First-principles data

crystal & space group & functional & result \\
\hline
LaSc3Pt2 & Pmc21 & r2SCAN & number of electrons in occupied 5d states per La atom 2.5; La 5d-band center vs. E$_F$ (occupied states) -2.05 eV; number of electrons in occupied 4f states per La atom 0.2; La 4f-band center vs. E$_F$ (occupied states) -2.07 eV; number of electrons in occupied 3d states per Sc atom 1.8; Sc 3d-band center vs. E$_F$ (occupied states) -1.89 eV \\
In$_2$NiPt$_2$ZnZr$_3$ & Amm2, orthorhombic & r2SCAN & number of electrons in occupied 4d states per Zr atom 3.1; Zr 4d-band center vs. E$_F$ (occupied states) -2.54 eV; number of electrons in occupied 3d states per Ni atom 8.9; Ni 3d-band center vs. E$_F$ (occupied states) -1.88 eV; number of electrons in occupied 5d states per Pt atom 8.9; Pt 5d-band center vs. E$_F$ (occupied states) -4.03 eV \\
Cu$_4$P$_{10}$Sn & R3m, rhombohedral & r2SCAN & number of electrons in occupied 3d states per Cu atom 9.7; centroid of the occupied Cu 3d PDOS (E$_{VBM}$ = 0) -2.82 eV; number of electrons in occupied 5s states per Sn atom 1.7; centroid of the occupied Sn 5s PDOS (E$_{VBM}$ = 0) -6.62 eV; number of electrons in occupied 5p states per Sn atom 2.3; centroid of the occupied Sn 5p PDOS (E$_{VBM}$ = 0) -3.24 eV \\
Cd$_2$CsK$_3$Sn$_2$ & Pm, monoclinic & r2SCAN & number of electrons in occupied 5s states per Sn atom 1.7; centroid of the occupied Sn 5s PDOS (E$_{VBM}$ = 0) -6.31 eV; number of electrons in occupied 5p states per Sn atom 3.9; centroid of the occupied Sn 5p PDOS (E$_{VBM}$ = 0) -1.02 eV \\
RhIrAs6 & C2/m & r2SCAN & number of electrons in occupied 4p states per As atom 3.3; As 4p-band center vs. E$_F$ (occupied states) -4.45 eV \\
IrMo$_3$Zr$_2$ & P6$_3$/mmc, hexagonal & r2SCAN & number of electrons in occupied 4d states per Zr atom 2.9; Zr 4d-band center vs. E$_F$ (occupied states) -2.09 eV; number of electrons in occupied 4d states per Mo atom 5.3; Mo 4d-band center vs. E$_F$ (occupied states) -2.50 eV; number of electrons in occupied 5d states per Ir atom 7.8; Ir 5d-band center vs. E$_F$ (occupied states) -3.37 eV \\
Sr3Au4Sn7 & C2/m & r2SCAN & number of electrons in occupied 5d states per Au atom 9.7; Au 5d-band center vs. E$_F$ (occupied states) -5.01 eV; number of electrons in occupied 5s states per Sn atom 1.7; Sn 5s-band center vs. E$_F$ (occupied states) -7.14 eV; number of electrons in occupied 5p states per Sn atom 2.9; Sn 5p-band center vs. E$_F$ (occupied states) -2.94 eV \\
Rb2TcCl4F2 & C2/m & r2SCAN+rVV10 & number of electrons in occupied 2p states per F atom 5.6; centroid of the occupied F 2p PDOS (E$_{VBM}$ = 0) -3.77 eV \\
MoNiO$_6$Sr$_2$ & P2$_1$/c, monoclinic & r2SCAN+U & number of electrons in occupied 3d states per Ni atom 8.2; centroid of the occupied Ni 3d PDOS (E$_{VBM}$ = 0) -2.39 eV; number of electrons in occupied 4d states per Mo atom 3.3; centroid of the occupied Mo 4d PDOS (E$_{VBM}$ = 0) -4.41 eV; number of electrons in occupied 2p states per O atom 5.1; centroid of the occupied O 2p PDOS (E$_{VBM}$ = 0) -2.33 eV \\
La2Cu4InAl3 & P-4m2 & r2SCAN & number of electrons in occupied 5d states per La atom 2.2; La 5d-band center vs. E$_F$ (occupied states) -2.07 eV; number of electrons in occupied 4f states per La atom 0.1; La 4f-band center vs. E$_F$ (occupied states) -1.66 eV; number of electrons in occupied 3d states per Cu atom 9.7; Cu 3d-band center vs. E$_F$ (occupied states) -3.23 eV \\
KNO$_2$ & Cm, monoclinic & r2SCAN & number of electrons in occupied 3p states per K atom 6.0; centroid of the occupied K 3p PDOS (E$_{VBM}$ = 0) -12.15 eV; number of electrons in occupied 2p states per N atom 2.5; centroid of the occupied N 2p PDOS (E$_{VBM}$ = 0) -5.98 eV; number of electrons in occupied 2p states per O atom 4.5; centroid of the occupied O 2p PDOS (E$_{VBM}$ = 0) -3.68 eV \\
O$_5$Pb$_2$W & C2/m, monoclinic & r2SCAN & number of electrons in occupied 6s states per Pb atom 1.8; centroid of the occupied Pb 6s PDOS (E$_{VBM}$ = 0) -5.34 eV; number of electrons in occupied 6p states per Pb atom 0.9; centroid of the occupied Pb 6p PDOS (E$_{VBM}$ = 0) -2.76 eV; number of electrons in occupied 5d states per W atom 3.2; centroid of the occupied W 5d PDOS (E$_{VBM}$ = 0) -4.33 eV \\